DFT results

4H-SiC, Zr_C, 4H polytype, quasi-cubic (k) C site, charge +1, 1 unpaired electron, Zr relaxed off the site | GGA-PBEsol (remark: from a small supercell, whose images affect the defect strongly) | shortest Zr–C distance among the neighbors of Zr and of its initial site: 2.32 Å | stretching constant k(Zr–C) for the nearest C among atoms neighboring Zr or its starting site: 8.8 eV/Å² | shortest Zr–Si distance among the neighbors of Zr and of its initial site: 2.35 Å | stretching constant k(Zr–Si) for the nearest Si among atoms neighboring Zr or its starting site: 13.7 eV/Å² | d(Zr–Si) for the 2nd–3rd closest Si neighboring Zr or its starting site: 2.37 Å | spring constant for stretching between zirconium and each of the 2nd through 3rd closest silicon atoms adjacent to it or to its initial position: 15.0 eV/Å²